monoclinic ZrO2 in P21/c, Rh on Zr's site, charge +1, spin 1, about C1 symmetry, nucleus: O with 1 Rh at 1.82 Å and 2 Zr at 2.37 to 2.43 Å, 1.82 Å from the atom with the most spin; r2SCAN on HSE06 geometries (remark: in a test radical the isotropic part was over 25% off the all-electron value); isotropic part of the ¹⁷O hyperfine tensor: -28.8 MHz; ¹⁷O anisotropic HFCC A_aniso (A∥ = A_iso + 2A_aniso): -17.4 MHz
reaction Ir(C2H4)2(acac)(g) + 9/2 CH3OH(g) → Ir(s) + Hacac(g) + 9/2 HCHO(g) + 4 CH4(g), Hacac: acetylacetone (enol), acac: acetylacetonate; rev-vdW-DF2 (remark: this method missed its lab check, putting depositions too far uphill); electronic contribution to the reaction energy: 0.02 eV; Gibbs reaction energy at 200 °C, all gases at 1 bar each: -3.25 eV; Gibbs reaction energy at 300 °C, all gases at 1 bar each: -3.80 eV; Gibbs reaction energy at 400 °C, all gases at 1 bar each: -4.35 eV
Si₃Ge (space group P-4m2) in which Bi replaces 1.04% of the Si atoms (3.8×10²⁰ cm⁻³), ordered alloy host, neutral periodic dopants, site surrounded by 2 Si and 2 Ge, undoped r2SCAN lattice kept, Wyckoff site symmetry mm2, no SOC; r2SCAN (remark: the same calculation in HSE06 missed its lab check; another form is close in energy, and other methods may prefer it; the sampled k-points may miss some valleys); m*e,opt of the undoped host at matched carrier density with jellium compensation: 0.432 m_e; unscreened plasma frequency of the undoped host with the same number of electrons in a jellium background: 1.10 eV
•N≡Ga3 center near the SiO₂ interface with polar Al₀.₂₅Ga₀.₇₅N surfaces, 0.9 Å into the Al0.25Ga0.75N from interface 2, the N face, (000-1), of Al0.25Ga0.75N against SiO2, total charge 0, reaction: N-H + H′2 → N-H′ + HH′; r2SCAN+rVV10 (remark: one path at one site in one model; not checked against measurements); forward barrier height: 2.48 eV; reverse activation energy: 2.48 eV; reaction energy: 0.00 eV
amorphous In-Ga-Zn oxide (In:Ga:Zn = 4:1:1), In atom (bonded to 5 O; to 4 O without the defect; 2.70 Å from the defect) at an O vacancy holding two H (charge +2; as one H on metal and a hydroxyl; the missing O was bonded to 4 In; nearest metals In at 2.1 Å, In at 2.3 Å, In at 2.5 Å, In at 2.6 Å and Ga at 3.3 Å); LAK on r2SCAN geometries (remark: such values missed their lab check, which had only other elements; a learned potential made the glass; the sign means little, as η is near 1); quadrupole coupling constant C_Q of ¹¹⁵In: 275 MHz
interstitial O near the a-Al₂O₃/a-In₃GaZn₂O₈ interface, 2.7 Å into the amorphous In3GaZn2O8 from interface 1, bonded to 1 In + 1 O + 1 Zn at charge +1, bonded to 2 Ga + 1 In at charge -2; r2SCAN (remark: one site in one model; the glass itself may hold the carrier; the defect moves or rebonds away from this site; not converged with the cell's size; its depth differs with its charge; the same calculation in HSE06 missed its lab check); +1/0 trap level above the valence band edge of amorphous In₃GaZn₂O₈: 0.49 eV
the gas-phase addition RuOF4 + NH3 → Ru(NH2)(OH)F4; ωB97X-D3(BJ) (remark: spin-contaminated); H···N distance for the cleaved bond in the product: 4.36 angstrom; Mayer bond index for the Ru-N bond formed in the product: 0.56
a-GaZnO (Ga:Zn = 1:2), H atom (neighbours Ga at 1.65 Å (which has 3 O), Zn at 1.94 Å (3 O); nearest O at 2.70 and 2.75 Å) at an O vacancy holding one H (charge 0; as H on metal; the missing O was bonded to 1 Ga and 3 Zn; nearest metals Zn at 1.7 Å, Zn at 2.0 Å, Zn at 2.1 Å, Ga at 2.2 Å and Zn at 3.3 Å); LAK on r2SCAN geometries (remark: not checked against measurements; a learned potential made the glass; this form is never the stable one in HSE06); A_iso(¹H): 70 MHz; ¹H hyperfine interaction along the principal axis of weakest coupling: 60.0 MHz; principal value of A(¹H) with the second-largest magnitude: 60.0 MHz; largest-magnitude principal value of the ¹H hyperfine tensor: 91.0 MHz
In_Al near the a-Al₂O₃/bixbyite In₂O₃(001) interface, distance to interface 1 = 5.7 Å, in a-Al₂O₃, O coordination number 6; TASK (remark: one site in one model; shallow levels aren't counted); stable charge state across the band gap of bixbyite In₂O₃: 0.00 e
unsupported (101) slab of rutile GeO₂ (space group P42/mnm) containing 6 cation layers, 2×1 cell with per-face substitution 1 × (3 O ⟶ 2 N), 46 Å² cell area; r2SCAN+rVV10 (remark: not checked against measurements); separation of cation layers 1 and 2 (layer 1 outermost, mean of the two faces): 2.358 angstrom; separation of cation layers 2 and 3 (layer 1 outermost, mean of the two faces): 2.401 angstrom; separation of cation layers 3 and 4 (layer 1 outermost, mean of the two faces): 2.417 angstrom
single strontium adatom on suspended monolayer HfS₂ (1T polytype) without defects; r2SCAN+rVV10 (remark: this method missed its lab check); E_bind at the most favourable binding site, free-atom reference, positive when bound: 3.67 eV; E_f at the lowest-energy site (μ_Sr = bulk Sr): -1.70 eV
TiAl in P4/mmm, No. 123, chlorine atoms randomly occupying aluminum lattice sites, defect-to-lattice-site ratio 5.9:100, corresponding to 12% of the aluminum positions; PBEsol (remark: many defects may have changed form on relaxing); theoretical density: 3.90 g/cc; ΔV/V0 vs. the defect-free crystal with equal site count (uncertainty ≥ 0.5 percentage points): 2.2 %
additional bismuth atom in the amorphous Ta₄N matrix, inserted into the largest voids, then relaxed, average over sites; r2SCAN (remark: a learned potential made the glass); net atomic charge of Bi at its resting site from Bader analysis: -0.88 e; Bader atomic volume of Bi in the relaxed resting position: 24.2 Å^3; m_Bi at the local minimum: 0 μ_B; nearest-neighbour distance from Bi at its equilibrium position: 2.74 angstrom
additional copper atom in the amorphous HfO₂ matrix, charge: +1, configurational average over supercells; DD-PBE0 on r2SCAN geometries (remark: not checked against measurements; a learned potential made the glass; a lower path may be missing); Em (10 Å, from lowest-energy site): 2.13 eV
single palladium solute atom on a substitutional site 2.3 Å below the (101̄1) surface of ruthenium; r2SCAN+rVV10 on rescaled rev-vdW-DF2 geometries (remark: the same calculation in rev-vdW-DF2 missed its lab check on pure metals); substitution energy of Pd for Ru relative to bulk Pd and bulk Ru: 0.89 eV; segregation energy E_seg with respect to the same type of site at a depth of 4.4 Å (negative if this site is favoured): 0.34 eV
the reaction Ru(CH3C(CH)C(CH2)CH3)* → Ru* + CH3C(CH)C(CH2)CH3* on Al/Ru-terminated RuAl(110); rev-vdW-DF2 (remark: this method missed its lab check); forward barrier Ea,fwd, referenced to the adsorbed reactant: 0.83 eV
H-transfer step from adsorbed CH₃C(O)₂CHC(O)O to the Rh(100) surface, CH₃C(O)₂CHC(O)O* → CH₃C(O)₂CC(O)O* + H*; r2SCAN+rVV10//rev-vdW-DF2 (remark: not checked against measurements); surface reaction energy ΔE, each adsorbate in its own cell: 0.09 eV
monoclinic (P21/c) HfO₂ with La on 12.5% and Si on 6.25% of cation sites and compensating vacancies on 3.12% of O sites, fully relaxed, single Hf₂₆La₄Si₂O₆₂ SQS; HSE06 on r2SCAN+rVV10 geometries (remark: not checked against measurements; a more distorted form of the stress-free monoclinic phase is lower); theoretical energy band gap (counting any defect levels): 5.46 eV
interface-adjacent O vacancy in the SiO₂/4H-SiC(11̄00) heterostructure, distance to interface 1 = 0.4 Å, in a-SiO₂, Si coordination number 2; HSE06 (remark: one site in one model); total spin moment in charge state +1: 1 μ_B; minimum silicon–silicon separation across the vacancy in the +1 charge state: 2.92 angstrom; largest local magnetic moment by Hirshfeld analysis, on Si, charge state +1: 0.27 μ_B
hexagonal La₂O₃ in P3̄m1, No. 164, pair made of a silicon atom occupying a lanthanum lattice site and a strontium atom occupying a lanthanum lattice site, charge -2, atom: O with 1 Si at 1.71 Å, 2 La at 2.50 to 2.57 Å and 1 Sr at 2.75 Å, 1.7 Å from the defect; HSE06 ΔSCF on r2SCAN geometries (remark: such values missed their lab check); O 1s core-level shift relative to the same site in the perfect crystal: 0.45 eV; O 1s BE shift referenced to the mean over O sites in the pristine host: 0.58 eV
NbP in I4₁md, No. 109, substrate-free layer, 1.75 nm thick, parallel to the (112) plane, asymmetric slab of 16 atomic layers, Nb-terminated top surface, T = 300 K, transport along [111̄]; r2SCAN (remark: not checked against measurements; magnetic here, unlike the bulk, perhaps spuriously; functionals differ widely on its moments); ballistic conductance per width G/W at -0.2 eV relative to the Fermi level: 2.55 G₀/nm; ballistic conductance per width G/W at -0.1 eV relative to the Fermi level: 2.56 G₀/nm; ballistic conductance per width G/W at +0.1 eV relative to the Fermi level: 2.51 G₀/nm; ballistic conductance per width G/W at +0.2 eV relative to the Fermi level: 3.53 G₀/nm
B4C in Cm, interstitial K, with the pure elements as reservoirs; r2SCAN with HSE06 band edges (remark: a lower state may be missing; not checked against measurements); energy of defect formation with the Fermi level at the gap centre: 10.21 eV; preferred defect charge q with the electron chemical potential at mid-gap: 1 e
4H-SiC in P63mc, F on C's site next to a vacancy of C, on the quasi-cubic site of C and the quasi-cubic site of C, net spin 1 μB at charge +2 and 0 μB at charge +1, in a metastable form at charge +1; HSE06; (+/2+) charge transition level above the VBM: 1.34 eV; (+/2+) charge transition level below the CBM: 1.80 eV
a-In–Ga–Zn–O with cation ratio In:Ga:Zn = 4:2:3, Zn atom (bonded to 5 O; 3.12 Å from the defect) at interstitial H (charge -1; as H on metal; nearest metals Zn at 1.6 Å, In at 2.0 Å, Zn at 2.7 Å, Zn at 2.8 Å and Zn at 3.1 Å); LAK on r2SCAN geometries (remark: such values missed their lab check; a learned potential made the glass; usually not the lowest form at this charge; includes a lasting rearrangement of the glass; the sign means little, as η is near 1); zinc-67 quadrupolar coupling C_Q: -14.3 MHz